PBEsol gives CsCl-type CaTe an enthalpy of formation of -1.5 eV atom⁻¹. In the lab, CaTe (Fm-3m) shows a formation enthalpy of -272.1 kJ/mol.